Calculated properties

Calculations on LiSbS2 (space group R-3m, No. 166) with rev-vdW-DF2 yield a net magnetization of 0.0 Bohr magnetons per atom.

With r²SCAN, we obtain for Cs3AgFeO4 (space group C2/c, No. 15) a net magnetization of 0.0 Bohr magnetons per atom.

Calculations on barium monoferrite (space group P6322, No. 182) with HSE yield a net magnetization of 0.0 Bohr magnetons per atom.

Calculations on Ca5Te3O14 (space group Cmce) with r²SCAN yield a net magnetization of 0.0 Bohr magnetons per atom.

Calculations on Cd2Mn3O8 (space group C2/m, No. 12) with PBE+U yield a net magnetization of 0.7 Bohr magnetons per atom.

Calculations on RbLuHfO4 (space group P2/m) with HSEsol yield a net magnetization of 0.0 Bohr magnetons per atom.

With r2SCAN+U, we obtain for RbPdCrF6 (space group Amm2) a net magnetization of 0.0 Bohr magnetons per atom.

With r²SCAN, we obtain for RbPbLu4Te4 (space group P-3m1, No. 164) a net magnetization of 0.0 Bohr magnetons per atom.

With r²SCAN, we obtain for KPt4P (space group C2/m, No. 12) a net magnetization of 0.0 Bohr magnetons per atom.

With r2SCAN+rVV10, we obtain for La2Cu4O7 (space group C2/m, No. 12) a net magnetization of 0.0 Bohr magnetons per atom.

Calculations on K2ThCl6 (space group P21/c, No. 14) with r2SCAN+rVV10 yield a net magnetization of 0.0 Bohr magnetons per atom.

Calculations on GdNiAu (space group Imm2, No. 44) with GGA-PBE yield a net magnetization of 0.0 Bohr magnetons per atom.

With GGA-PBE, we obtain for Ir2Sb (space group Fm-3m) a net magnetization of 0.0 Bohr magnetons per atom.

With r²SCAN, we obtain for CaZrAsN (space group P4/nmm, No. 129) a net magnetization of 0.0 Bohr magnetons per atom.

Calculations on LiYBr2 (space group P63/mmc, No. 194) with HSEsol yield a net magnetization of 0.0 Bohr magnetons per atom.

Calculations on Ag3W3O10 (space group P2/m, No. 10) with GGA-PBEsol yield a net magnetization of 0.0 Bohr magnetons per atom.

With HSE, we obtain for Cs2Zn3S4 (space group P2/c, No. 13) a net magnetization of 0.0 Bohr magnetons per atom.

Calculations on Ti2F5 (space group C2/c, No. 15) with r2SCAN+U yield a net magnetization of 0.4 Bohr magnetons per atom.

With r²SCAN, we obtain for KNdSiS4 (space group P21) (remark: 4f moments left out) a net magnetization of 0.0 Bohr magnetons per atom.

Calculations on Sr8Fe2O7N2 (space group C2/m, No. 12) with r2SCAN+rVV10 yield a net magnetization of 0.0 Bohr magnetons per atom.

With r2SCAN+U, we obtain for K4VBr6 (space group Im-3m, No. 229) (remark: the magnetic order is undecided) a net magnetization of 0.0 Bohr magnetons per atom.

Calculations on auric fluoride (space group P6122, No. 178) with r2SCAN+rVV10 yield a net magnetization of 0.0 Bohr magnetons per atom.

Calculations on LuPd2Sb (space group Fm-3m) with GGA-PBE yield a net magnetization of 0.0 Bohr magnetons per atom.

Calculations on (PH4)(PHF2)2(PO2F2) (space group C2) with r2SCAN+rVV10 yield a net magnetization of 0.0 Bohr magnetons per atom.

With r²SCAN, we obtain for UTa4C5 (space group C2/m) a net magnetization of 0.0 Bohr magnetons per atom.

Calculations on ZnTe (space group F-43m) with GGA-PBE yield a net magnetization of 0.0 Bohr magnetons per atom.

With r2SCAN+rVV10, we obtain for Rb2MgNiCl6 (space group P-3m1, No. 164) a net magnetization of 0.0 Bohr magnetons per atom.

Calculations on ZnHf3P2N8 (space group R-3m, No. 166) with r²SCAN yield a net magnetization of 0.0 Bohr magnetons per atom.

Calculations on La2Al3SiH2 (space group P1) with r²SCAN yield a net magnetization of 0.0 Bohr magnetons per atom.

With r2SCAN+rVV10, we obtain for NaHg2O2I (space group Cccm, No. 66) a net magnetization of 0.0 Bohr magnetons per atom.

Calculations on KCaAu2Sb2 (space group P-3m1, No. 164) with r2SCAN+rVV10 yield a net magnetization of 0.0 Bohr magnetons per atom.

With GGA-PBE, we obtain for SrPd4Sn2 (space group I4/mcm) a net magnetization of 0.0 Bohr magnetons per atom.